Calculated properties

rev-vdW-DF2 gives the reaction Ru(C2H5)Cp(CO)2* → RuCp(CO)2* + C2H5* on Ru(0001) (remark: this method missed its lab check) a reaction barrier measured from the adsorbed reactant of 0.44 eV and a saddle-point energy with respect to the gaseous reactant of -2.37 eV.
rev-vdW-DF2 gives the decomposition of surface-bound CH₃CCH to surface-bound CH₃CC and hydrogen adatom on Rh(111) (remark: this method missed its lab check) a reaction barrier measured from the adsorbed reactant of 0.98 eV and a saddle-point energy with respect to the gaseous reactant of -1.85 eV.
r²SCAN+rVV10//rev-vdW-DF2 predicts that the reaction MoOF3* → MoF3* + O* on Mo(321) (remark: the same calculation in rev-vdW-DF2 missed its lab check) has a reaction barrier measured from the adsorbed reactant of 0.68 eV.
rev-vdW-DF2 predicts that the reaction Ti(CH3)(Cp)* → Ti(Cp)* + CH3* on Si-terminated C54-TiSi2(111) (remark: this method missed its lab check) has a reaction barrier measured from the adsorbed reactant of 0.12 eV.
RPBE//rev-vdW-DF2 gives the reaction CH2CCHCH* → CH2CCHC* + H* on Si-terminated PtSi(011) (axes b < a < c) a reaction barrier measured from the adsorbed reactant of 2.48 eV.
rev-vdW-DF2 predicts that the reaction N(CH3)2* → CH3NCH2* + H* on Si-terminated hexagonal MoSi2(10-11) (remark: this method missed its lab check) has a reaction barrier measured from the adsorbed reactant of 1.08 eV.
r²SCAN+rVV10//rev-vdW-DF2 gives cyclo[C(CH₂CH₃)(SiCl₂)CHCHCHCH](ads) → cyclo[C(CH₂CH₃)(SiCl)CHCHCHCH](ads) + Cl(ads) over Si-terminated CoSi₂ (111) (remark: the same calculation in rev-vdW-DF2 missed its lab check) a reaction barrier measured from the adsorbed reactant of 0.44 eV.
RPBE//rev-vdW-DF2 predicts that the surface reaction Al(CH₃CH(CH₂)CH₃)2(Me-amd)(ads) → Al(CH₃CH(CH₂)CH₃)(Me-amd)(ads) + CH₃CH(CH₂)CH₃(ads) on Al/Ni-terminated NiAl(110) (Me-amd: N,N'-dimethylacetamidinate) (remark: the reactant is unbound in this method, so this means little) has a reaction barrier measured from the adsorbed reactant of 0.33 eV.
r²SCAN+rVV10//rev-vdW-DF2 gives the decomposition of surface-bound Ir(CH₂CHCH₂) to surface-bound Ir(CH₂CCH₂) and hydrogen adatom on Ir(211) (remark: the same calculation in rev-vdW-DF2 missed its lab check) a reaction barrier measured from the adsorbed reactant of 0.67 eV.
optB88-vdW//rev-vdW-DF2 gives the reaction NiI* → Ni* + I* on Si-terminated NiSi2(111) (remark: the same calculation in rev-vdW-DF2 missed its lab check) a reaction barrier measured from the adsorbed reactant of 0.44 eV.